- Cu4 Sc3 Y1 (space group Im-3m): WC (remark: doubtful: it includes the strain energy of another functional's geometry) energy of mixing from YCu and ScCu in the Pm-3m structure 23.69 meV/atom